DFT-PBEsol predicts that GaIn5N2P2As2 (space group #1) has a heat of formation of -0.06 eV atom⁻¹. DFT-PBEsol gives AuLaOS (space group #129) a heat of formation of -1.93 eV atom⁻¹. PET-OMat-S (machine-learned potential) predicts that Ta5ZrC6 (space group #164) has a heat of formation of -0.70 eV atom⁻¹. optB88-vdW predicts that PdNb2Te6 (space group C2/m) has a heat of formation of -0.35 eV atom⁻¹. DFT (LDA) gives Ag2HgSnS4 (space group I-42m) a heat of formation of -0.31 eV atom⁻¹. AM05 predicts that BiInLi2Te4 (space group #10) has a heat of formation of -0.50 eV atom⁻¹. WC predicts that AgYSrSeTe2 (space group #63) (remark: doubtful: it includes the strain energy of another functional's geometry) has a heat of formation of -1.32 eV atom⁻¹. DFT (LDA) gives WCu3As2 (space group #115) a heat of formation of 0.09 eV atom⁻¹. vdW-DF-cx predicts that NaCaLuF6 (space group P3) has a heat of formation of -4.09 eV atom⁻¹. DFT-HSE06 predicts that K4Na2PBi (space group P-6m2) has a heat of formation of -0.37 eV atom⁻¹. PET-MAD-S 1.6 (machine-learned potential) predicts that WTaTi2N2 (space group #99) has a heat of formation of -0.62 eV atom⁻¹. DFT-r2SCAN predicts that ZnPd2Ti (space group #123) has a heat of formation of -0.57 eV atom⁻¹. DFT (LDA) gives gittinsite (ZrCaSi2O7) (remark: doubtful: it includes the strain energy of another functional's geometry) a heat of formation of -3.48 eV atom⁻¹. PET-OMat-S (machine-learned potential) predicts that HfRhPdCu (space group Pmmm) has a heat of formation of -0.70 eV atom⁻¹. DFT-r2SCAN gives CdAgLaSb2 (space group #156) a heat of formation of -0.66 eV atom⁻¹. PET-OMat-S (machine-learned potential) gives PdNi2Ti3Ge3 (space group #38) a heat of formation of -0.65 eV atom⁻¹.